Formula	Symmetry	System	Functional	Remark	Result	expt.
TiSiO4	I-4m2	-	DFT (PBEsol)	doubtful	hole conductivity effective mass (directional harmonic mean) 1.637 m_0	-
rock salt CaTe	Fm-3m	at a pressure of 0.5 GPa	DFT (PBEsol)	-	hole conductivity effective mass (directional harmonic mean) 0.300 m_0; arithmetic mean of the Voigt and Reuss shear moduli 26.31 GPa; polycrystalline Young's modulus (Hill) 65.49 GPa; elastic stiffness coefficient c11 99.88 GPa; elastic stiffness coefficient c12 14.19 GPa	-
GaN3ScY	P3m1	-	DFT-LDA	-	hole conductivity effective mass (directional harmonic mean) 0.646 m_0	-
CaF2	Fm-3m	-	r²SCAN+rVV10	-	hole conductivity effective mass (directional harmonic mean) 1.954 m_0	-
LiO2Rh	R-3m	-	DFT (PBEsol)	doubtful	hole conductivity effective mass (directional harmonic mean) 5.800 m_0	-
TiSiC2	P3m1	+1% uniaxial strain along [0001]	DFT (PBEsol)	-	hole conductivity effective mass (directional harmonic mean) 0.353 m_0; strain energy Es 0.410 meV/atom; σ (uniaxial, tension positive) 1.224 GPa	-
zinc blende SZn	F-43m	+3% strain along the [001] axis, no transverse cell relaxation	DFT (PBEsol)	-	hole conductivity effective mass (directional harmonic mean) 0.359 m_0; strain energy Es 5.197 meV/atom; σ (uniaxial, tension positive) 3.108 GPa	unstrained SZn (zincblende, F-43m): hole mass = 0.59 m_e (300 K)
AlAsIn2P2	I-4m2	-	PBE+D3(BJ)	-	hole conductivity effective mass (directional harmonic mean) 0.179 m_0	-
ordered Sc0.25Ga0.25Al0.5N	I-4	-	DFT (PBEsol)	-	hole conductivity effective mass (directional harmonic mean) 2.327 m_0; arithmetic mean of the Voigt and Reuss shear moduli 77.84 GPa; polycrystalline Young's modulus (Hill) 204.2 GPa; elastic stiffness coefficient c11 244.8 GPa; elastic stiffness coefficient c12 150.3 GPa	-
ZnO	F-43m	-	GLLB-SC	-	hole conductivity effective mass (directional harmonic mean) 0.399 m_0	ZnO (wurtzite, P63mc): hole mass = 0.59 m_e (single value)
Al2SeS	R3m	-	rev-vdW-DF2	-	hole conductivity effective mass (directional harmonic mean) 0.502 m_0; arithmetic mean of the Voigt and Reuss shear moduli 19.76 GPa; polycrystalline Young's modulus (Hill) 49.23 GPa; elastic stiffness coefficient c11 101.2 GPa; elastic stiffness coefficient c12 26.74 GPa	-
TiNiSi	F-43m	+2.4% uniaxial strain along [001], other dimensions held	DFT (PBEsol)	-	hole conductivity effective mass (directional harmonic mean) 1.089 m_0; strain energy Es 6.481 meV/atom; σ (uniaxial, tension positive) 6.375 GPa	-